Simulation summary

HfZrO₄ (hafnium zirconate) (Pc, no. 7), yttrium–hydrogen complex (Y_{Hf}–Hᵢ), polar orthorhombic phase, Hf and Zr in alternate (001) planes, charge -1, spin 1/2, about C1 symmetry, nucleus: Zr with 7 O at 2.03 to 2.30 Å, 3.55 Å from the atom with the most spin by DD-PBE0 on HSE06 geometries (remark: hardly checked against measurements for such a metal; this charge is never the stable one; the orbital term is left out, and may be large; the isotropic part lacks core polarization) -> axial ⁹¹Zr hyperfine coupling b (A∥ = a + 2b) -0.72 MHz
monoclinic zirconium oxide (P2₁/c, no. 14), fluorine–fluorine complex (F_{O}–F_{O}), charge +1, spin 1/2, on the O site with 3 Zr at a mean 2.09 Å and the O site with 3 Zr at a mean 2.09 Å, about C1 symmetry, nucleus: Zr with 7 O at 2.07 to 2.30 Å, 3.33 Å from the atom with the most spin by r2SCAN on HSE06 geometries (remark: hardly checked against measurements for such a metal; the orbital term is left out, and may be large; the isotropic part lacks core polarization; in a test radical the isotropic part was over 25% off the all-electron value) -> axial ⁹¹Zr hyperfine coupling b (A∥ = a + 2b) -1.29 MHz